Simulation summary

- Ru in P6_3/mmc, in tension along [10-11], other stresses relaxed: r²SCAN separation of the neighboring ruthenium atoms pulled apart most under tensile loading to 0% strain 2.641 angstrom, separation of the neighboring ruthenium atoms pulled apart most under tensile loading to 1% strain 2.665 angstrom, separation of the neighboring ruthenium atoms pulled apart most under tensile loading to 2.5% strain 2.702 angstrom, separation of the neighboring ruthenium atoms pulled apart most under tensile loading to 5% strain 2.773 angstrom, separation of the neighboring ruthenium atoms pulled apart most under tensile loading to 7.5% strain 2.859 angstrom, separation of the neighboring ruthenium atoms pulled apart most under tensile loading to 8.8% strain 2.920 angstrom